First-principles data

BEEF-vdW predicts that CuLaCa in Cmcm, No. 63 (using the CaLaNi cell parameters) has a near-Fermi-level density of states (DOS, window half-width ≈ 0.2 eV) of 1.292 states/eV per atom.

rev-vdW-DF2 predicts that In2Ga2AsBi3 in Pmm2, No. 25 has a near-Fermi-level density of states (DOS, window half-width ≈ 0.2 eV) of 0.131 states/eV per atom.